(201) twin boundary of C54-structured TiSi2, axes chosen with a < b < c; PBEsol + Landauer transport (remark: the same calculation in r2SCAN missed its lab check on pure metals' clean boundaries); ASR (area-specific resistance): 2.31 fΩ m²; mean electron reflection probability: 60.4 %; specific Landauer conductance (per unit area): 0.2618 ×10¹⁵ S/m²
Σ41 (443)[1-10] symmetric tilt grain boundary in fcc Ir; PBEsol + Landauer transport (remark: the same calculation in r2SCAN missed its lab check; a lower structure may exist); ASR (area-specific resistance): 0.505 fΩ m²; mean electron reflection probability: 49.3 %; specific Landauer conductance (per unit area): 0.9770 ×10¹⁵ S/m²
the CsCl-type NiAl(110) / 6.9 F atoms per nm² / CsCl-type NiAl(110) junction, listed from the bottom up, close-packed rows parallel; LAK + Landauer transport (remark: the same calculation in r2SCAN missed its lab check on sharp joins of pure metals; an idealized interface; a lower structure may exist); ASR (area-specific resistance): 1.14 fΩ m²; mean electron reflection probability: 53.9 %; specific Landauer conductance (per unit area): 0.4724 ×10¹⁵ S/m²
CsCl-type NiAl(110) / 4 atomic planes of hcp Ru(0001) / CsCl-type NiAl(110) junction, listed bottom to top, 7:13:7 surface-cell match, strain ≤ 1.4%, close-packed rows parallel; r2SCAN + Landauer transport (remark: this method missed its lab check on sharp joins of pure metals; an idealized interface); ASR (area-specific resistance): 1.44 fΩ m²; mean electron reflection probability: 59.7 %; specific Landauer conductance (per unit area): 0.4147 ×10¹⁵ S/m²